{"formula": "L12 PdAu3", "sg": "Pm-3m", "xc": "PBEsol", "mean magnitude of the group velocity on the Fermi surface [10⁵ m/s]": 8.398}
{"formula": "CsCl-type AuLi", "sg": "Pm-3m", "xc": "r2SCAN", "remark": "doubtful", "mean magnitude of the group velocity on the Fermi surface [10⁵ m/s]": 9.754}
{"formula": "RuMgP2", "sg": "R3m", "case": "on the lattice of CdRuP2", "xc": "rSCAN", "mean magnitude of the group velocity on the Fermi surface [10⁵ m/s]": 3.435}
{"formula": "NiCu", "sg": "R-3m", "case": "on the lattice of PdNi", "xc": "PW91", "mean magnitude of the group velocity on the Fermi surface [10⁵ m/s]": 3.019, "largest single-site spin moment (m_max) [Bohr magnetons]": 0.308}
{"formula": "CrHfN2", "sg": "P-6m2", "xc": "r²SCAN+rVV10", "mean magnitude of the group velocity on the Fermi surface [10⁵ m/s]": 1.614}
{"formula": "cubic Sn3Y", "xc": "r2SCAN", "mean magnitude of the group velocity on the Fermi surface [10⁵ m/s]": 7.611, "Hill shear modulus [GPa]": 18.93, "Hill Young's modulus EH [GPa]": 51.63, "single-crystal elastic constant C11 [GPa]": 76.58, "single-crystal elastic constant C12 [GPa]": 56.30, "single-crystal elastic constant C44 [GPa]": 28.73}
{"formula": "BiMg3", "sg": "Pm-3m", "case": "on the lattice of Mg3Sb", "xc": "rSCAN", "remark": "doubtful", "mean magnitude of the group velocity on the Fermi surface [10⁵ m/s]": 10.14}
{"formula": "NbTaAsP", "sg": "Imm2", "xc": "PBE", "remark": "doubtful", "mean magnitude of the group velocity on the Fermi surface [10⁵ m/s]": 3.143}
{"formula": "SnPbCTe", "sg": "R3m", "xc": "LDA", "mean magnitude of the group velocity on the Fermi surface [10⁵ m/s]": 4.037}
{"formula": "Se", "sg": "Pbam", "xc": "revPBE+D3(BJ)", "remark": "doubtful", "mean magnitude of the group velocity on the Fermi surface [10⁵ m/s]": 11.74}
{"formula": "Ag", "sg": "Im-3m", "xc": "PBE", "mean magnitude of the group velocity on the Fermi surface [10⁵ m/s]": 13.77}
{"formula": "CsCl-type AgLi", "sg": "Pm-3m", "xc": "LDA (VWN)", "remark": "doubtful", "mean magnitude of the group velocity on the Fermi surface [10⁵ m/s]": 8.633}
{"formula": "Ru", "xc": "r2SCAN", "mean magnitude of the group velocity on the Fermi surface [10⁵ m/s]": 7.134}
{"formula": "Zn", "sg": "Fmmm", "xc": "optB88-vdW", "remark": "doubtful", "mean magnitude of the group velocity on the Fermi surface [10⁵ m/s]": 15.04}
{"formula": "Ga2NSb", "sg": "P-4m2", "xc": "PBEsol", "mean magnitude of the group velocity on the Fermi surface [10⁵ m/s]": 6.413}
{"formula": "PdPt2Ti", "sg": "P4mm", "case": "on the lattice of TiCo2Pd", "xc": "PBEsol", "mean magnitude of the group velocity on the Fermi surface [10⁵ m/s]": 3.885}